Within mBEEF, NiPtH6 (R-3, #148) is found to have a ΔE_f of 0.16 eV/atom.
Cs2AuBi (Cmcm) was studied in OFR2, where its ΔE_f equals -0.48 eV/atom.
Within HSE06, Mg3Hg2ZnS6 (P3m1, #156) is found to have a ΔE_f of -1.02 eV/atom.
LaIrNi (P-6m2, #187) was studied in PBEsol, where its ΔE_f equals -0.44 eV/atom.
CdHg4S3Te2 (R3m) was studied in PET-MAD-S 1.6 (machine-learned potential), where its ΔE_f equals -0.26 eV/atom.
In3PSb2 (P3m1) was studied in r2SCAN, where its ΔE_f equals -0.23 eV/atom.
CuAu2AsSe4 (I-42m) was studied in r2SCAN, where its ΔE_f equals 0.00 eV/atom.
Within LDA, ScInS3 (Cmc21, #36) is found to have a ΔE_f of -1.31 eV/atom.
CdPdNiIn (F-43m, #216) was studied in SevenNet-l3i5 (machine-learned potential), where its ΔE_f equals -0.23 eV/atom.
KLi2LaP2 (P-3m1, #164) was studied in r2SCAN, where its ΔE_f equals -1.06 eV/atom.
Ni4GaAlSn2 (Pmmm) was studied in LDA (remark: doubtful: it includes the strain energy of another functional's geometry), where its ΔE_f equals -0.20 eV/atom.
HfPt3S8 (P-3m1, #164) was studied in r²SCAN+rVV10 (remark: doubtful: it includes the strain energy of another functional's geometry), where its ΔE_f equals -0.86 eV/atom.
Within HSE06, YZn3Ni2 (Cmmm) is found to have a ΔE_f of -0.33 eV/atom.
Within r2SCAN, PtNi3 (R-3m) is found to have a ΔE_f of 0.02 eV/atom.
Within SevenNet-l3i5 (machine-learned potential), Ba4ZnCuO6 (C2/m, #12) is found to have a ΔE_f of -2.03 eV/atom.
Within r²SCAN+SOC, InAlAsSb (R3m) (remark: doubtful: it includes the strain energy of another functional's geometry) is found to have a ΔE_f of -0.31 eV/atom.